Q: What does DFT (r2SCAN) give for AlZnON (No. 156)?
A: The mass density is 4.63 g/cm3 and the cohesive energy of the solid is 4.86 eV atom⁻¹.

Q: What does r2SCAN+rVV10 give for CaY2AlO5Cl (P4/nmm)?
A: The mass density is 4.48 g/cm3, the energy above the lowest-energy combination of other phases is 90 meV atom⁻¹ and the cohesive energy of the solid is 6.52 eV atom⁻¹.

Q: What does DFT (r2SCAN) give for NiAs-type magnesium selenide (No. 194)?
A: The mass density is 4.17 g/cm3 and the energy above the lowest-energy combination of other phases is 22 meV atom⁻¹.
In the lab, MgSe (rock salt, Fm-3m) shows a density of 4.21 g/cm³.

Q: What does hybrid DFT (HSE06) give for Ti8BiLa7Sb8O48 (No. 149)?
A: The mass density is 5.66 g/cm3 and the energy above the lowest-energy combination of other phases is 4 meV atom⁻¹.

Q: What does DFT (r2SCAN) give for ReMg2N3 (No. 2) (no spin)?
A: The mass density is 7.85 g/cm3, the cohesive energy of the solid is 4.88 eV atom⁻¹ and the density of states at the Fermi level is 0.243 per eV per atom.

Task: estimate the DFT (r2SCAN) result for Y8C5 (No. 12).
Answer: mass density 4.71 g/cm3 and cohesive energy of the solid 5.84 eV atom⁻¹

Q: What does DFT (r2SCAN) give for Bi2CdO6 (P-31m)?
A: The mass density is 8.19 g/cm3, the energy above the lowest-energy combination of other phases is 67 meV atom⁻¹ and the cohesive energy of the solid is 3.48 eV atom⁻¹.

Task: estimate the DFT (r2SCAN) result for post-perovskite calcium iridate.
Answer: mass density 8.24 g/cm3, energy above the lowest-energy combination of other phases -2 meV atom⁻¹ and cohesive energy of the solid 5.45 eV atom⁻¹

Q: What does DFT (r2SCAN) give for YbCoSi (Pnma)?
A: The mass density is 8.91 g/cm3, the energy above the lowest-energy combination of other phases is 59 meV atom⁻¹, the cohesive energy of the solid is 4.34 eV atom⁻¹ and the density of states at the Fermi level is 1.31 per eV per atom.

Task: estimate the DFT (r2SCAN) result for Y2Pd (I4/mmm).
Answer: mass density 6.23 g/cm3, energy above the lowest-energy combination of other phases 66 meV atom⁻¹, cohesive energy of the solid 4.67 eV atom⁻¹ and density of states at the Fermi level 0.65 per eV per atom

Q: What does DFT (r2SCAN) give for Ga2Zr5Sc3C5Br (No. 160)?
A: The mass density is 5.64 g/cm3, the energy above the lowest-energy combination of other phases is 43 meV atom⁻¹, the cohesive energy of the solid is 6.31 eV atom⁻¹ and the density of states at the Fermi level is 0.30 per eV per atom.

Q: What does DFT (r2SCAN) give for InTiB (No. 8)?
A: The mass density is 6.42 g/cm3, the cohesive energy of the solid is 5.06 eV atom⁻¹ and the density of states at the Fermi level is 0.278 per eV per atom.

Task: estimate the DFT (r2SCAN) result for Au3K2Si4O8 (No. 191).
Answer: mass density 4.89 g/cm3, energy above the lowest-energy combination of other phases 86 meV atom⁻¹, cohesive energy of the solid 5.33 eV atom⁻¹ and density of states at the Fermi level 0.11 per eV per atom

Q: What does DFT (r2SCAN) give for PbCdTeO6 (P-31c)?
A: The mass density is 7.84 g/cm3, the energy above the lowest-energy combination of other phases is 82 meV atom⁻¹ and the cohesive energy of the solid is 3.63 eV atom⁻¹.

Q: What does DFT (r2SCAN) give for Pt7Ni3B (No. 63)?
A: The mass density is 17.17 g/cm3, the energy above the lowest-energy combination of other phases is 64 meV atom⁻¹, the cohesive energy of the solid is 5.55 eV atom⁻¹ and the density of states at the Fermi level is 0.54 per eV per atom.

Task: estimate the DFT (r2SCAN) result for Sc3TeS (No. 11).
Answer: mass density 4.61 g/cm3, energy above the lowest-energy combination of other phases 95 meV atom⁻¹, cohesive energy of the solid 4.76 eV atom⁻¹ and density of states at the Fermi level 0.66 per eV per atom